{"formula": "hafnium(III) nitride (HfN)", "sg": "Fm-3m", "case": "P bound to the Hf vacancy", "xc": "RPBE on rescaled r2SCAN geometries", "remark": "not checked against measurements; the small cell strains the interstitial, raising its energy", "log10 of the vacancy concentration per host atom required to trap 50% of the P at 100 °C": -30.5, "log10 of the vacancy concentration per host atom required to trap 50% of the P at 400 °C": -17.2, "log10 of the vacancy concentration per host atom required to trap 50% of the P at 800 °C": -11.0}